Computed values

Rh1 Si1 [No. 198], free-standing [100] nanowire (d = 1.69 nm), wire stoichiometry Rh41Si41, 82 atoms in the 1D unit cell by r²SCAN (remark: this method missed its lab check on elements' work functions; partly reconstructed from the ideal cut) -> work function Φ 4.70 eV
amorphous Ga-Zn oxide (Ga:Zn = 2:1), O atom (neighbours Ga at 1.89 Å (which has 4 O), Ga at 1.92 Å (4 O), Ga at 1.94 Å (4 O); 2.19 Å from the defect) at an O vacancy (charge +2; the missing O was bonded to 3 Ga; nearest metals Ga at 1.7 Å, Ga at 1.9 Å, Ga at 2.5 Å, Ga at 3.3 Å and Zn at 3.3 Å), 1 eV broadening, energy scale calibrated to ZnO's measured peak by LAK with a full core hole on r2SCAN geometries (remark: such values missed their lab check; a learned potential made the glass; includes a lasting rearrangement of the glass) -> oxygen K-edge photoabsorption onset (defined by σ reaching 0.25 Mb) 532.51 eV, normalized first moment of the O K-edge XAS spectrum over 528–548 eV 538.71 eV, O K-edge XAS peak position (1st of 2 peaks) 533.9 eV, position of the 2nd of 2 oxygen K-edge absorption peaks 540.4 eV
subsurface Cl_i beneath Co/Si-terminated CoSi2(110), Cl: 1.2 at./nm², strongest-binding site 2.15–4.3 Å deep by RPBE on rescaled rev-vdW-DF2 geometries (remark: the same calculation in rev-vdW-DF2 missed its lab check on pure metals; metastable, as a structure with a displaced host atom lies over 1 eV lower) -> energy change on inserting one Cl atom into the solid from gaseous HCl with evolution of ½ H2 gas (negative if energy is released) 5.24 eV, relative energy vs. surface Cl 5.90 eV
ZrF4 (amorphous), reaction ZrH4* → Zr vacancy + ZrH4(g) at a top Zr atom (originally bonded to 6 F), 1.39 nm^2 surface supercell by ωB97M-V//r2SCAN+rVV10 (remark: not checked against measurements; one site of one small amorphous model) -> energy change on desorption of the etch product 4.13 eV
an O vacancy with added S near the interface of HfO2 on Si(001), 0.3 Å into the amorphous HfO2 from interface 1, the upper (001) face of Si against HfO2 by HISS (remark: one site in one model; not checked against measurements) -> binding energy with respect to atomic S (positive = exothermic binding), q = +1 → +1 5.31 eV
the transition state of the gas-phase protolysis SiHF2CH3 + HF → SiHF3 + CH4, singlet path by ωB97X-D3(BJ) -> r(H–C) for the bond being formed 1.32 Å, Mayer bond order of the forming H-C bond 0.44
ZrN [Fm-3m], in hydrostatic tension by r²SCAN -> lowest phonon frequency on a small supercell's q-grid at mean linear strain ε = 4% (zone-centre acoustic modes omitted, negative for an unstable mode) 2.43 THz, lowest phonon frequency on a small supercell's q-grid at mean linear strain ε = 6% (zone-centre acoustic modes omitted, negative for an unstable mode) 1.09 THz
P-3m1 HfS2 doped with 6.2×10^20 cm^-3 V on Hf sites (4.17% substitution), neutral dopants periodically arranged in the layered bulk, cell fixed to the undoped r2SCAN+rVV10 one, spin-orbit interaction omitted by r2SCAN on r2SCAN+rVV10 geometries (remark: not checked against measurements) -> zone-folding-corrected conduction-band group velocity relative to the undoped band's, at the Fermi level that one electron per dopant would give 0.95, conduction-band spectral weight after unfolding, at the energy one electron per impurity atom would reach 73 %, fraction of conduction-band weight on vanadium at the level one electron per dopant would fill to 8.6 %, replaced-atom character of the undoped conduction band at the energy corresponding to a filling of one electron per dopant 3.4 %
MgZnO2 (Pmc21) with H on 3.12% of the O sites (1.3×10²¹ cm⁻³), ordered alloy, periodic array of neutral dopants, site beside 2 Mg and 2 Zn, at the undoped r2SCAN lattice, site symmetry m, no spin-orbit coupling by TASK on r2SCAN geometries (remark: not checked against measurements; another form is close in energy, and other methods may prefer it) -> E_F − E_CBM of the pure host at equal electron concentration with a homogeneous compensating background charge 1.032 eV
BN [F-43m], C on B's site next to interstitial H, charge -1, spin 1/2, about Cs symmetry, nucleus: C with 1 H at 1.03 Å and 2 N at 1.44 Å, part of the defect and with the most spin by DD-PBE0 on HSE06 geometries (remark: this charge is never the stable one) -> isotropic ¹³C hyperfine coupling constant 559 MHz, b(¹³C) (where A∥ = a + 2b) 43.1 MHz, spin-up minus spin-down electron count in the atom's Voronoi cell 0.447 electrons
reaction Ru(Me-amd)2(CO)2* → Ru(Me-amd)(CO)2* + Me-amd* on Al-terminated RuAl(100) precovered with 14.9 Al per nm², 1.61 nm² cell, Me-amd: N,N'-dimethylacetamidinate by harmonic transition-state theory on RPBE//rev-vdW-DF2 (remark: the surface itself rearranges; the layer is metastable; DFT didn't follow the whole path; may be too fast, as any rise to the separated fragments isn't counted; the reactant is unbound in this method, so this means little) -> log10 of the forward rate coefficient in s⁻¹ at 200 °C -3.7, log10 of the forward rate coefficient in s⁻¹ at 300 °C -1.0, log10 of the forward rate coefficient in s⁻¹ at 400 °C 0.9
non-crystalline In–Ga–Zn oxide with [In]:[Ga]:[Zn] = 1:1:2, O atom (of a hydroxyl; neighbours Zn at 2.10 Å (which has 4 O), Zn at 2.13 Å (4 O), In at 2.19 Å (5 O); H at 0.989 Å; 0.99 Å from the defect) at interstitial H (charge -1; as a hydroxyl; nearest metals Zn at 2.5 Å, Zn at 2.6 Å, Ga at 2.7 Å, In at 2.9 Å and Zn at 3.0 Å) by LAK ΔSCF on r2SCAN geometries (remark: a learned potential made the glass; metals trap two of the electrons, and in HSE06 such forms are almost never as stable as charge +1; includes a lasting rearrangement of the glass; without the cell's charged background, about 0.2 eV higher per unit of positive charge) -> ΔE_B(O 1s) with respect to the pristine-film O average 1.11 eV
monoclinic ZrO2 [No. 14], point defect Pd_{Zr}, spin magnetic moments of 1 and 0 μB in charge states -1 and -2, respectively, metastable in charge state -1 by DD-r2SCAN + one-dimensional multiphonon theory with HSE06 coupling (remark: the carrier changes its orbital on the way; the host also self-traps holes; from an extrapolated curve; other routes probably dominate; such values missed their lab check badly, and real capture can be far faster) -> hole capture cross-section σ_p at room temperature via direct multiphonon emission, defect charge q = -2 before capture 1.1e-18 cm²
reaction AlH3(N(CH3)3)* → AlH3* + N(CH3)3* on Al/Co-terminated CoAl(110) precovered with 3.3 CH2CHCH2 per nm², cell cross-section 0.91 nm^2 by RPBE//rev-vdW-DF2 (remark: the clean surface was searched harder than the layer; only an estimate, as no saddle converged; the top lies below the separated reactants or products) -> difference in gas-referenced transition-state energy between the covered and clean surfaces (covered − clean) 0.52 eV
amorphous SiO2 with 4.1 OH per nm², band of the antisymmetric C-H stretch of CH3 bonded to O (2 modes per cell) at the reacting site after the step O-H* + SiMe3(OMe) → O-SiMe2(OMe)* + CH4, 1.5 nm² cell by GGA-PBEsol (remark: not checked against measurements; one small patch, and a learned potential made the glass; the product may have lower forms) -> IR intensity per cell from the dynamic dipole normal to the surface 4.9 km/mol
Si2 V1 [No. 180], point defect O_{i}, minimum-energy position, for H2O decomposing to dissolved O and free H2 by RPBE on rescaled r2SCAN geometries (remark: not checked against measurements) -> solution energy without ZPE correction 2.93 eV, E_sol incl. r2SCAN ZPE 2.75 eV
reaction AlCpCl* → AlCl* + (Cp)* on Al/Cu-terminated θ-CuAl2(101) by harmonic transition-state theory on RPBE//rev-vdW-DF2 -> log10 of the forward rate coefficient in s⁻¹ at 200 °C 8.4, log10 of the forward rate coefficient in s⁻¹ at 300 °C 9.1, log10 of the forward rate coefficient in s⁻¹ at 400 °C 9.6, 300 °C reverse rate constant per site at unit coverages, log10(k/s⁻¹) 10.3
the reaction CO2* → CO* + O* on Al/Cu-terminated η2-CuAl(001) (axes b < c < a) by r2SCAN+rVV10//rev-vdW-DF2 (remark: not checked against measurements) -> reaction energy at infinite separation of the adsorbed species 0.44 eV
amorphous ternary oxide containing indium and zinc in a mole ratio of 1 to 3, O atom (bonded to 2 In and 1 Zn; 2.97 Å from the defect) at an O vacancy (charge +2; the missing O was bonded to 1 In and 3 Zn; nearest metals Zn at 2.2 Å, Zn at 2.4 Å, Zn at 2.4 Å, In at 2.6 Å and Zn at 3.1 Å) by LAK on r2SCAN geometries (remark: such values missed their lab check; a learned potential made the glass; the sign means little, as η is near 1) -> ¹⁷O C_Q 5.40 MHz
adsorbate-free wurtzite-type ZnO(10-10), surface O atom (bonded to Mo of the adsorbate; 4.5 Å above the adsorbate-free surface's top heavy atom) beside reacted MoF6 (split into F5MoO (with O from the slab, on Zn) and F (on Zn)), surface coverage 0.75 nm⁻² by r2SCAN ΔSCF on r2SCAN+rVV10 geometries (remark: its lab check passed, but had no case like this; other products may be lower; less sure, as electrons probably drifted into a level that the hole pulls down) -> O 1s BE (vs. E_vac of the adsorbate-free surface, one-point calibration to experiment) 537.28 eV, O 1s CLS relative to the substrate component 1.81 eV, final-state component of the O 1s CLS (referenced to the substrate line) 0.47 eV
diamond-cubic Ge, O_{i}–Sb_{Ge} pair, at the measured lattice, charge +1, C1 symmetry, atom: the defect's O, with 2 Ge as neighbours by r²SCAN -> largest wavenumber from the one-atom partial Hessian (rest of the lattice frozen) 799 cm-1, Einstein wavenumber along the intermediate principal axis (all other atoms fixed) 355 cm-1, Einstein wavenumber along the softest principal axis (all other atoms fixed) 106 cm-1
post-reactive complex in the gas-phase reaction of ZrH2Cl2 with H2 to give ZrH3Cl and HCl, spin-zero state by ωB97X-D3(BJ) -> H–Cl distance (bond formed in the reaction) 1.29 Å, Mayer bond order of the H–Cl bond formed in the reaction 0.94
non-crystalline In–Ga–Zn oxide with [In]:[Ga]:[Zn] = 2:1:1, H atom (neighbours In at 2.01 Å (which has 5 O), In at 2.25 Å (4 O), In at 2.28 Å (4 O); nearest O at 2.65 and 2.74 Å) at an O vacancy holding one H (charge 0; as H on metal; the missing O was bonded to 3 In and 1 Zn; nearest metals In at 2.0 Å, In at 2.1 Å, In at 2.4 Å, Zn at 2.5 Å and Zn at 3.5 Å) by LAK on r2SCAN geometries (remark: a learned potential made the glass; it may ionize in a larger cell; this form is never the stable one in HSE06) -> spin-up minus spin-down s-electron count in the atomic PAW sphere 0.039 electrons
4H-SiC, point defect Ag_{Si}, 4H polytype, charge -1, spin 1, on the hexagonal site of Si, about C3v symmetry, nucleus: Si with 4 C at 1.84 to 1.90 Å, 1.84 Å from the atom with the most spin, mean of 6 alike by PBEsol on HSE06 geometries -> spin-up minus spin-down electron count in the atom's Voronoi cell 0.019 electrons
a 4-layer stack of GaS in AbbA CaaC BccB CbbC stacking, sites lettered from the bottom, anions in capitals by optB86b-vdW (remark: not checked against measurements) -> lattice constant a (taken from the isolated layer and kept fixed) 3.592 Å, dipole potential step (upper vacuum relative to lower vacuum) 30.2 mV, out-of-plane 2D polarisation (positive upwards) 0.267 pC/m
Cu [Fm-3m], Ta-P pair (Ta on Cu's site and P on Cu's site), 108-site supercell, 4.46 Å apart, on lattice sites 4.37 Å apart, sharing 2 host neighbours by r²SCAN -> change in relaxation volume upon pair formation 0.1 Å3, maximum host-atom displacement 0.07 Å, net Bader charge of tantalum 1.16 e, minimum Ta-Cu distance 2.58 Å, off-centre shift of tantalum relative to its lattice site 0.02 Å, net Bader charge of phosphorus -0.56 e
reaction Ni(tmeda)Cl* + Al(CH3)2Cl2* → Ni(tmeda)(CH3)Cl* + Al(CH3)Cl2* on Al-terminated NiAl(100), tmeda: tetramethylethylenediamine by RPBE//rev-vdW-DF2 (remark: this method puts whole depositions too far uphill; a bond is so stretched that an adsorbate may be little more than its pieces) -> reaction energy at infinite separation of the adsorbed species 0.18 eV
Al(N(CH3)2)Cl* → AlCl* + N(CH3)2* on the Al-terminated Ni2Al3(10-11) surface by harmonic transition-state theory on rev-vdW-DF2 (remark: this method missed its lab check on barriers) -> log10 of the forward rate coefficient in s⁻¹ at 200 °C 4.8, log10 of the forward rate coefficient in s⁻¹ at 300 °C 6.2, log10 of the forward rate coefficient in s⁻¹ at 400 °C 7.3, 300 °C reverse rate constant per site at unit coverages, log10(k/s⁻¹) 4.3
amorphous H12Si108 (a-Si:H, 10 at.% H), reaction Si-H + CH3OH → Si-OCH3 + H2 of one molecule with one Si-H bond, at the bond site of the lowest-energy saddle point identified by r2SCAN+rVV10 (remark: barely checked against measurements; a learned potential made the glass; probably about 0.2 eV too low, to judge by coupled cluster on molecules) -> reaction barrier measured from the molecule's most stable state beside the bond 1.36 eV
first transition state in the aqueous cleavage of the Si-Si bond of Si(OH)F-Si on an edge of a ten-atom cage cut from silicon and capped with H, as on a (100) face (a cluster model of silicon) by water (helped by H3PO4), 3 further explicit waters, etchant at 1 mol/L, associative path; at this point: Si-O forms and H transfer by B3LYP-D4/C-PCM -> Si–Si_LG distance (LG: leaving group) 2.357 Å, magnitude of the imaginary vibrational frequency 576 cm-1, bond-forming Si–O distance 1.968 Å, bond angle between the attacking and departing groups 93 deg
gas-phase dissociative ionization e⁻ + NEtMe2 → NMe2⁺ (rearranged) + C2H5 + 2 e⁻, parent molecule: ethyldimethylamine by r2SCAN-D4//ωB97X-D3(BJ) -> 0 K thermochemical threshold energy 8.84 eV
InAlP2 (P-4m2) with Ge on 12.5% of the In sites (1.4×10²¹ cm⁻³), ordered alloy, periodic array of neutral dopants, at the undoped r2SCAN lattice, no spin-orbit coupling by TASK on r2SCAN geometries (remark: not checked against measurements) -> theoretical mean energy of the minority-spin Ge s level in the gap (above the valence band edge) 2.32 eV, theoretical bottom of the minority-spin Ge s level in the gap (above the valence band edge) 2.01 eV, theoretical top of the minority-spin Ge s level in the gap (above the valence band edge) 2.47 eV, filling of the minority-spin Ge s level in the gap 3 %, share on Ge of the minority-spin Ge s level in the gap 29 %